PET-OMat-S (machine-learned potential) run on iridium cobalt cadmium silicide (IrCoCdSi) (space group P4mm, tetragonal) finished: bulk modulus = 165 GPa